Computed values

Q: What does a model fitted to full electron-phonon transport (PBEsol, on bands fitted to HSE06's, with spin-orbit coupling) give for LuAuSi in No. 216 (carriers: holes)?
A: The best power factor with holes, as a mean over directions, by a model fitted to full matrix elements is 56 μW/(cm K²).

Task: estimate the a model fitted to full electron-phonon transport (PBEsol, on bands fitted to HSE06's, with spin-orbit coupling) result for ZnSiN₂ in No. 122 (carriers: holes) (remark: not converged).
Answer: best power factor with holes, as a mean over directions, by a model fitted to full matrix elements 26 μW/(cm K²)

Task: estimate the a model fitted to full electron-phonon transport (PBEsol, on bands fitted to HSE06's) result for TbVO₄ in No. 141.
Answer: best power factor with holes, as a mean over directions, by a model fitted to full matrix elements 3.1 μW/(cm K²)

Q: What does a model fitted to full electron-phonon transport (PBEsol, on bands fitted to HSE06's) give for MoSe₂ in No. 194 (carriers: holes)?
A: The best power factor with holes, as a mean over directions, by a model fitted to full matrix elements is 24 μW/(cm K²).

Q: What does a model fitted to full electron-phonon transport (PBEsol, on bands fitted to HSE06's, with spin-orbit coupling) give for YAuS2 in R-3m (carriers: holes)?
A: The best power factor with holes, as a mean over directions, by a model fitted to full matrix elements is 3.1 μW/(cm K²).

Task: estimate the a model fitted to full electron-phonon transport (PBEsol, on bands fitted to HSE06's, with spin-orbit coupling) result for Rb₃Au₂Br in No. 139.
Answer: best power factor with holes, as a mean over directions, by a model fitted to full matrix elements 5.1 μW/(cm K²)

Task: estimate the a model fitted to full electron-phonon transport (PBEsol, on bands fitted to HSE06's, with spin-orbit coupling) result for HgBeTe₂ in No. 122 (carriers: holes).
Answer: best power factor with holes, as a mean over directions, by a model fitted to full matrix elements 17 μW/(cm K²)

Task: estimate the a model fitted to full electron-phonon transport (PBEsol, on bands fitted to HSE06's, with spin-orbit coupling) result for Ga₄Si₂As₂TeSe₃ in No. 156 (carriers: holes).
Answer: best power factor with holes, as a mean over directions, by a model fitted to full matrix elements 4.7 μW/(cm K²)

Q: What does a model fitted to full electron-phonon transport (PBEsol, on bands fitted to HSE06's) give for WMoSe₄ in No. 187 (carriers: holes)?
A: The best power factor with holes, as a mean over directions, by a model fitted to full matrix elements is 28 μW/(cm K²).

Task: estimate the a model fitted to full electron-phonon transport (PBEsol, on bands fitted to HSE06's, with spin-orbit coupling) result for WZ AlAs (carriers: holes).
Answer: best power factor with holes, as a mean over directions, by a model fitted to full matrix elements 12 μW/(cm K²)

Task: estimate the a model fitted to full electron-phonon transport (PBEsol, on bands fitted to HSE06's, with spin-orbit coupling) result for Mg₃CdTe₄ in No. 215.
Answer: best power factor with holes, as a mean over directions, by a model fitted to full matrix elements 7.5 μW/(cm K²)

Q: What does a model fitted to full electron-phonon transport (PBEsol, on bands fitted to HSE06's) give for VBO4 in I41/amd (carriers: holes)?
A: The best power factor with holes, as a mean over directions, by a model fitted to full matrix elements is 23 μW/(cm K²).

Task: estimate the a model fitted to full electron-phonon transport (PBEsol, on bands fitted to HSE06's) result for K2Ge2O3 in I213 (carriers: both).
Answer: best power factor with holes, as a mean over directions, by a model fitted to full matrix elements 3.5 μW/(cm K²)

Task: estimate the a model fitted to full electron-phonon transport (PBEsol, on bands fitted to HSE06's, with spin-orbit coupling) result for Cu₂ZnHfTe₄ in No. 111 (carriers: holes).
Answer: best power factor with holes, as a mean over directions, by a model fitted to full matrix elements 14 μW/(cm K²)

Q: What does a model fitted to full electron-phonon transport (PBEsol, on bands fitted to HSE06's) give for α-V2O5 in Pmmn (carriers: holes)?
A: The best power factor with holes, as a mean over directions, by a model fitted to full matrix elements is 7.3 μW/(cm K²).

Task: estimate the a model fitted to full electron-phonon transport (PBEsol, on bands fitted to HSE06's, with spin-orbit coupling) result for LiAl₃GeSb₂ in No. 44 (carriers: holes).
Answer: best power factor with holes, as a mean over directions, by a model fitted to full matrix elements 19 μW/(cm K²)